DFT results

r2SCAN+rVV10 gives CaCu2Te2 (calcium copper telluride) (space group P-3m1, trigonal) an enthalpy of formation of -0.72 eV atom⁻¹.

r2SCAN predicts that Pt6SnBi intermetallic (space group Cmcm, orthorhombic) has an enthalpy of formation of -0.20 eV atom⁻¹.